Simulation summary

Task: estimate the r²SCAN result for Y6Zn4InGa [C2/m].
Answer: average distance from the In site to its 8 nearest neighbors 3.186 angstrom